Simulation summary

crystal  space group  system  functional  remark  surface formation energy [J m⁻²]
ZrCuSi2  P4/nmm, #129  (100)-oriented surface, thickness t = 3.7 Å  r2SCAN  doubtful: it includes the strain energy of another functional's geometry  1.8
zinc-blende AlP  F-43m  (110) surface, 5.8 Å film  PBEsol  -  1.1
SrCaGe  Pnma  (001) surface, 9.2 Å film  PBEsol+D3(BJ)  doubtful: it includes the strain energy of another functional's geometry  1.0
MnP-type PtSi  -  (001)-oriented surface, thickness t = 9.0 Å  PBE  -  1.4
Nb2CN  P3m1, #156  (11-20)-oriented surface, thickness t = 9.8 Å  PBE  doubtful: it includes the strain energy of another functional's geometry  1.5
ScAl3N4  Cm, #8  (010)-oriented surface, thickness t = 6.5 Å  SevenNet-l3i5+D3(BJ) (machine-learned potential)  -  2.1
C49 TiSi2  Cmcm  (001) surface, 8.9 Å film  PET-OMAD-S (machine-learned potential)  -  1.8
CuGa2SiN4  P-6m2  (11-20) surface, 6.4 Å film  PBE  doubtful: it includes the strain energy of another functional's geometry  1.5
SrMg2CO  P3m1  (11-20) surface, 5.6 Å film  vdW-DF-cx  doubtful: it includes the strain energy of another functional's geometry  1.3
TaNbO5  P21/m, #11  (010)-oriented surface, thickness t = 9.6 Å  PBEsol  -  0.8
TaNbAsP  Imm2  (100) surface, 10.2 Å film  PBE  -  2.3
Fe3MnPtNi  P4mm, #99  (110)-oriented surface, thickness t = 5.4 Å  PBEsol  -  2.8